Compound	Symmetry	Case	Method	Remark	Defect formation energy [eV]
orthorhombic ordered Mg0.5Zn0.5O	Pmc21	point defect Mg_i⁰, 32-atom supercell, referenced to the pure elements	AM05	doubtful: it includes the strain energy of another functional's geometry	1.83
trigonal In3GaAl4P8	P3m1	point defect V_P⁰ (site 3 of 8), 48-atom supercell, referenced to the pure elements	MACE-MPA-0+D3(BJ) (machine-learned potential)	-	1.44
TaSn2Pt2Se10	P-3m1	neutral Ta-on-Pt antisite, 45-atom cell, from the pure elements	rev-vdW-DF2	doubtful: it includes the strain energy of another functional's geometry	-0.49
MoPtNi4	F-43m	neutral Pt vacancy, 24-atom cell, from the pure elements	hybrid DFT (HSE06)	doubtful: it includes the strain energy of another functional's geometry	3.22
tetragonal ScNbSi	I4/mmm	point defect V_Nb⁰, 30-atom supercell, referenced to the pure elements	r2SCAN+rVV10	doubtful: it includes the strain energy of another functional's geometry	2.02
orthorhombic Ca5InSi2	Fmmm	point defect Ca_In⁰, 32-atom supercell, referenced to the pure elements	MS0	doubtful: it includes the strain energy of another functional's geometry	2.50
trigonal Sc6PtTe2	P31m	point defect V_Sc⁰ (12-fold site), 27-atom supercell, referenced to the pure elements	hybrid DFT (HSE06)	doubtful: it includes the strain energy of another functional's geometry	1.59
hexagonal Ag2Sn	P-62m	point defect V_Ag⁰ (13-fold site), tin-rich, 27 atoms/cell	r2SCAN+rVV10	-	0.19
CaCr2B6	Immm	neutral B vacancy (site 1 of 2), 27-atom cell, from the pure elements	DFT-PBEsol	-	1.83
tetragonal In2GaAlAs4	P-4m2	point defect V_In⁰, 32-atom supercell, referenced to the pure elements	DFT (r2SCAN)	-	3.93
cubic Y2IrNi	Fm-3m	point defect V_Y⁰, 32-atom supercell, referenced to the pure elements	DFT (r2SCAN)	-	3.26
tetragonal La2Pt4Zn3Al	P-4m2	point defect Zn_La⁰, 30-atom supercell, referenced to the pure elements	hybrid DFT (HSE06)	doubtful: it includes the strain energy of another functional's geometry	2.99
orthorhombic In5Al	Cmmm	point defect V_In⁰ (site 1 of 3), aluminum-rich, 36 atoms/cell	PET-MAD-S 1.6 (machine-learned potential)	-	0.05
hexagonal Mn5FeGe3	P63/mcm	point defect V_Fe⁰, 36-atom supercell, referenced to the pure elements	DFT-PBEsol	-	0.61
monoclinic ScAl2N3	Cm	point defect V_N⁰ (site 1 of 6), 36-atom supercell, referenced to the pure elements	DFT-PBEsol	-	4.34
NaHCN2	Pbcm	neutral N vacancy (3-fold site), 40-atom cell, from the pure elements	BLYP	doubtful: it includes the strain energy of another functional's geometry	2.58